Computed values

compound, space group, system, functional, remark, result
amorphous Si3N4 with 4.3 NH2 and 4.3 NH per nm², -, "reaction [CHO2]* + Ru(tmm)(CO)3 → [CHO2]Ru(tmm)(CO)2* + CO (Ru(tmm)(CO)3 = tricarbonyl(trimethylenemethane)ruthenium) at a full inhibitor layer of HCOOH (bound by HCOOH + NH2* → CHO2* + NH3; 4.3 per nm²), 1.16 nm² cell, gas at 10 Pa", transition-state theory on ωB97M-V//r2SCAN+rVV10, not checked against measurements; an unconfirmed saddle; its edge-sharing tetrahedra may be unusually reactive; one patch of a glass that a learned potential made; the slab has a lower form; with estimated vibrations, "log₁₀ of the net reaction rate per surface site (s⁻¹) at 150 °C, side reactions ignored -13.8; log₁₀ of the net reaction rate per surface site (s⁻¹) at 250 °C, side reactions ignored -11.2; log₁₀ of the net reaction rate per surface site (s⁻¹) at 350 °C, side reactions ignored -9.4"
"amorphous quaternary In-Si-Zn-O oxide, In:Si:Zn = 3:1:2 by atom count", -, -, r2SCAN, a learned potential made the glass; not checked against measurements; sensitive to soft modes, ionic part of the static dielectric constant 9.7
gaseous GeH2, -, name: germylene, ωB97M-V//ωB97X-D3(BJ), not checked against measurements, adiabatic IP (cation fragments into a weakly bound complex) 8.74 eV; vertical electron affinity EA_v 0.97 eV; electron affinity (adiabatic) 1.01 eV; vertical electron detachment energy of the anion 1.00 eV
pristine TiN(100), -, "tetrakis(dimethylamido)hafnium adsorbed on a full inhibitor layer of trimethoxy(propyl)silane (bound by Si(nPr)(OMe)3 → SiC5H13O2* + CH3O*; 1.7 per nm²), cell footprint 1.78 nm²", transition-state theory on optB88-vdW//r2SCAN+rVV10, not checked against measurements; its electronic state is in doubt; with estimated vibrations, "lg(k_des/s⁻¹), molecular desorption, T = 150 °C 10.0; lg(k_des/s⁻¹), molecular desorption, T = 250 °C 11.8; lg(k_des/s⁻¹), molecular desorption, T = 350 °C 12.9"
dried amorphous SiO2 surface exposing strained Si sites (free OH density 1.4 nm⁻²), -, "reaction Si3H8 → SiH(SiH3)2* + H* (opening one of the surface's Si-O bonds), cell footprint 1.45 nm², gas pressure set to 10 Pa", transition-state theory on optB88-vdW//r2SCAN+rVV10, r2SCAN+rVV10 missed its lab check on sticking probabilities; one patch of a glass that a learned potential made; the slab has a lower form, "Arrhenius activation energy Ea with the adsorbed state as initial state, T = 250 °C 0.55 eV; log10(k/s⁻¹) from the adsorbed state at 250 °C 6.4; log10 of the back-reaction rate constant in s⁻¹ at 250 °C -3.0; log10 of the one-way (forward) rate per site in s⁻¹ at 250 °C, with no reverse reaction 0.0"
reaction HF* + O* → OH* + F* on Mo(110), -, -, optB88-vdW//rev-vdW-DF2, the same calculation in rev-vdW-DF2 missed its lab check; the top lies below the separated reactants or products, activation energy relative to the separately adsorbed reactants -0.03 eV
amorphous InGaZnO4 surface with an OH density of 6.9 nm⁻², -, "etch step *In + *OH + HCl(g) + H2O(g) → *In-Cl + H2O(g) + H2O(g) (HCl turning OH into H2O, with H2O as the proton's relay, with its Cl going to In), simulation cell with a 1.16 nm² cross-section parallel to the surface", rev-vdW-DF2//r2SCAN+rVV10, "not checked against measurements; one patch of a glass that a learned potential made; the surface is metastable, as it has a lower form", "E_coads of both molecules before reaction (negative if bound) -0.90 eV; energy change of reaction, separated reactants to products after desorption -0.97 eV; reaction energy before product desorption, relative to the separated reactants -2.00 eV; energy to desorb both gaseous products 1.03 eV"
the aqueous cleavage of the Ge-Si bond of GeH(GeH3)(SiH3)-SiH3 (a cluster model of SiGe) by HF, -, "3 further explicit waters, etchant at 1 mol/L, direct path with no adduct", ωB97M-V/SMD//B3LYP-D4, this method missed its lab check, "electronic energy change on forming the reactant complex from the isolated reactants -22.9 kJ mol⁻¹; electronic energy of the transition state relative to the separated reactants (Ge-F forms, Ge-Si breaks and 3 H transfers) 145.7 kJ/mol; electronic energy ΔE of the product complex referenced to the free reactants -13.7 kJ mol⁻¹"
surface reaction AlH2(Me-amd)(ads) → AlH2(ads) + Me-amd(ads) on Al/Ni-terminated NiAl(110), -, "Me-amd: N,N'-dimethylacetamidinate", harmonic transition-state theory on optB88-vdW//rev-vdW-DF2, the same calculation in rev-vdW-DF2 missed its lab check on barriers, "log10(k1/s⁻¹), forward step, T = 200 °C 3.4; log10(k1/s⁻¹), forward step, T = 300 °C 4.5; log10(k1/s⁻¹), forward step, T = 400 °C 5.3; base-10 logarithm of the per-site reverse rate constant in s⁻¹ at 300 °C and unit coverages 10.4; log10 of the reaction probability per gas-surface collision at 300 °C 0.0"
dissociative attachment process e + OBr2 → Br⁻ + BrO in the gas phase, -, -, PBE0-D3(BJ)//ωB97X-D3(BJ), not checked against measurements, reaction threshold energy from thermochemistry at 0 K -2.06 eV
amorphous HfO2 between TiN(001) electrodes, -, "interstitial O (1.7 Å into the amorphous HfO2 from the electrode's outer plane; nearest its centre are O at 0.0 Å, Ti at 1.9 Å and Hf at 2.0 Å) in a stack", PBEsol on r2SCAN geometries, "atoms' shifts narrowly missed their lab check; one small model of the interface; the stack has a lower, rebuilt form; includes a wider rearrangement of the stack; atoms move off their sites", initial-state contribution to the defect-induced O 1s binding-energy shift of an atom 3.4 Å from the defect's center -0.07 eV; initial-state contribution to the defect-induced Ti 2p binding-energy shift of an atom 3.4 Å from the defect's center 0.10 eV; initial-state contribution to the defect-induced O 1s binding-energy shift of an atom 3.5 Å from the defect's center -0.66 eV; initial-state contribution to the defect-induced Ti 2p binding-energy shift of an atom 3.6 Å from the defect's center 0.12 eV
an isolated pair of neutral Re and Bi atoms, -, "lowest electronic state found, relative to the separate atoms", scalar-relativistic PBE0, not checked against measurements, interaction energy at a separation of 1 Å 367.1 eV; interaction energy at a separation of 1.1 Å 236.4 eV
(01-12) GaF3 with one additional GaF3 unit, -, "reaction GaCl* + F* + HCl(g) → GaCl2* + HF(g) at the added Ga atom (originally bonded to 6 F), simulation cell with a 2.01 nm² cross-section parallel to the surface", r2SCAN+rVV10, not checked against measurements, reaction energy ΔE for taking up the ligand -0.14 eV
dissociation of adsorbed Ru(CH2CHCHCH2) into adsorbed Ru(CH2CHCHCH) and H on Ru(10-15), -, -, harmonic transition-state theory on optB88-vdW//rev-vdW-DF2, the same calculation in rev-vdW-DF2 missed its lab check on barriers, "log10(k1/s⁻¹), forward step, T = 200 °C 7.1; log10(k1/s⁻¹), forward step, T = 300 °C 8.1; log10(k1/s⁻¹), forward step, T = 400 °C 8.8; base-10 logarithm of the per-site reverse rate constant in s⁻¹ at 300 °C and unit coverages 5.6"
gas-phase dissociation Ni(CO)2(PMe3)⁻ → Ni(CO)2⁻ + PMe3, -, -, ωB97M-V//ωB97X-D3(BJ), not checked against measurements; the double hybrid and the other functionals disagree, energy change on dissociation at 0 K 1.27 eV
wurtzite GaN with Mg on 4.17% of the cation sites and Zr on 4.17% of the cation sites, -, "stress-free, one quasi-random Ga44Mg2Zr2N48 cell, single domain", r2SCAN+rVV10, not checked against measurements, second-order elastic constant C11 341 GPa; second-order elastic constant C12 136 GPa; second-order elastic constant C13 104 GPa; second-order elastic constant C33 362 GPa; second-order elastic constant C44 90 GPa
the gas-phase reaction AlHI2 → AlHI + I, -, -, a collision-limit estimate on PBE0-D3(BJ), not checked against measurements, upper bound on log10(k∞/s⁻¹) at 200 °C -19.6; upper bound on log10(k∞/s⁻¹) at 300 °C -13.3; upper bound on log10(k∞/s⁻¹) at 400 °C -8.9
"single Ir adatom at an Ge-substituted B-type step of Ir(111), with every second edge atom replaced by Ge", -, -, r2SCAN+rVV10, "this method missed its lab check on barriers; the adatom is metastable, as it's lower once it enters or rearranges the surface; the program warned about an electronic state; the added element's arrangement is assumed", "downhill hopping barrier across the step, from the upper edge 0.682 eV; push-out barrier for step descent, from the upper edge 0.112 eV"
bare W(110) slab, -, "reaction AlEt3 → AlEt2* + Et* (AlEt3 = triethylaluminium) at a full inhibitor layer of (dimethylamino)trimethylsilane (bound by SiMe3(NMe2) → SiC5H14N* + ½ H2; 2.0 per nm²), less one molecule per cell,, cell footprint 1.48 nm², gas pressure set to 10 Pa", transition-state theory on rev-vdW-DF2//r2SCAN+rVV10, "not checked against measurements; the product can fall back, so it assumes a further step that takes 1 s; with estimated vibrations", "log₁₀ of the net reaction rate per surface site (s⁻¹) at 150 °C, side reactions ignored -0.1; log₁₀ of the net reaction rate per surface site (s⁻¹) at 250 °C, side reactions ignored 0.1; log₁₀ of the net reaction rate per surface site (s⁻¹) at 350 °C, side reactions ignored 0.2"
solution-phase reaction H2O2 + Si(OH)(SiH3)2(OSiH3) → H2O + Si(OH)(SiH3)(OSiH3)2 (solvent: water), -, "1 M undissociated species in pure water, implicit solvent only", r2SCAN-D4/SMD//B3LYP-D4, checked against only a few measurements, reaction free energy at 25 °C -535.3 kJ mol⁻¹
m-HfO2, -, "Al substituting for Hf next to an interstitial Li atom (Al(Hf)–Li(i)), ground-state configuration in each charge state", DD-r2SCAN, not checked against measurements, "relaxation volume ΔV_rel of the +1 charge state, Fermi energy at the valence band edge -1.6 Å3; relaxation volume of the defect with charge +1, electron chemical potential at the CBM -0.3 Å3"
single gas-phase pair of neutral Ar and Pd atoms, -, lowest-lying electronic state obtained, scalar-relativistic r2SCAN, -, HOMO level at 0.25 Å separation -6.73 eV; HOMO level at 0.3 Å separation -5.89 eV; HOMO level at 0.35 Å separation -6.80 eV; HOMO level at 0.4 Å separation -5.06 eV; HOMO level at 0.45 Å separation -3.89 eV; HOMO level at 0.5 Å separation -3.33 eV
an isolated pair of neutral H and Nb atoms, -, "lowest electronic state found, the interaction energy over the bare nuclei's repulsion", scalar-relativistic r2SCAN, not checked against measurements, interatomic screening function at 0.25 Å separation 0.230; interatomic screening function at 0.3 Å separation 0.191; interatomic screening function at 0.35 Å separation 0.161; interatomic screening function at 0.4 Å separation 0.136; interatomic screening function at 0.45 Å separation 0.114; interatomic screening function at 0.5 Å separation 0.0946
TiO + Cl⁺ + 2e⁻ channel in the electron ionization of gas-phase TiOCl, -, -, B2GP-PLYP-D3(BJ)//ωB97X-D3(BJ), not checked against measurements, reaction threshold energy from thermochemistry at 0 K 17.46 eV
amorphous Al2O3 surface with an OH density of 7.2 nm⁻², -, "reaction MoOF4 → MoOF3* + F* at a full inhibitor layer of (dimethylamino)trimethylsilane (bound by SiMe3(NMe2) + H* → SiC3H9* + C2H7N; 2.7 per nm²), cell footprint 1.11 nm²", rev-vdW-DF2//r2SCAN+rVV10, "not checked against measurements; from a constrained structure, not a true saddle; one patch of a glass that a learned potential made; the slab has a lower form", "apparent barrier (transition state vs. separated reactants) 0.62 eV; reaction barrier from the adsorbed state 1.06 eV; transition-state destabilization by the inhibitor (positive if raised), inhibited minus uninhibited surface at their respective best sites 1.05 eV"
gaseous HfBr(NMe2)3, -, name: bromotris(dimethylamido)hafnium, ωB97M-V//ωB97X-D3(BJ), -, energy change on structural relaxation of the cation after vertical ionization -0.68 eV
polar Pca2₁ ZrO2 with cation-site fractions of 6.25% Sc and 6.25% Ta, -, "0 GPa, one Zr28Sc2Ta2O64 quasirandom supercell, lowest of the unconstrained ferroelectric switching paths found, 32 formula units", HSE06 on r2SCAN+rVV10 geometries, not checked against measurements, polarization reversal barrier 40.2 meV per formula unit
Ru(CH3C(O)CC(CH3)O) adsorbed on Al-terminated RuAl(100), -, -, RPBE//rev-vdW-DF2, the same calculation in rev-vdW-DF2 missed its lab check, "E_form using solid Ru and CH4, H2O and H2 gases as references 6.49 eV"
amorphous phase of In-Ga-Zn-O with 1:2:1 cation stoichiometry, -, "Ga atom (bonded to 4 O at 1.80 to 1.85 Å) (the lower in coupling of 2 such), undefected host, quenched structure no. 3", r2SCAN, such values missed their lab check; a learned potential made the glass, C_Q(⁷¹Ga) -11.8 MHz; quadrupolar asymmetry 0.26
V2P, No. 62, -, rev-vdW-DF2, not checked against measurements, "ΔGf(200 °C) in the harmonic approximation, relative to solid V and black P -0.767 eV/atom; ΔGf(300 °C) in the harmonic approximation, relative to solid V and black P -0.760 eV/atom; ΔGf(400 °C) in the harmonic approximation, relative to solid V and black P -0.753 eV/atom"
dissociation of adsorbed CH2NH into adsorbed CHNH and an adsorbed H atom on Ni-terminated δ-Ni2Si(100) (axes b < a < c), -, -, optB88-vdW//rev-vdW-DF2, not checked against measurements, "surface reaction energy ΔE, each adsorbate in its own cell 0.10 eV"
cubic diamond (C), -, "Mg on a lattice site (Mg(C)), ground-state configuration in each charge state", HSE06, -, "(0/-1) charge transition level above the VBM at -1.5% hydrostatic volume change 2.123 eV; (0/-1) charge transition level above the VBM at +1.5% hydrostatic volume change 2.103 eV; charge transition level ε(0/-1) relative to the VBM at -2% biaxial strain in the (001) plane, most favorable defect orientation 2.052 eV; charge transition level ε(0/-1) relative to the VBM at +2% biaxial strain in the (001) plane, most favorable defect orientation 1.878 eV; ε(0/-1) − E_VBM for the lowest-energy orientation under [110] uniaxial stress at -1% strain 2.043 eV; ε(0/-1) − E_VBM for the lowest-energy orientation under [110] uniaxial stress at +1% strain 2.067 eV"